Crystal; Symmetry; Method; Remark; Hole mass (harmonic mean over directions) [m_e]
Li3TaNb2Co3Al3; Imm2; r2SCAN+rVV10; doubtful; 0.400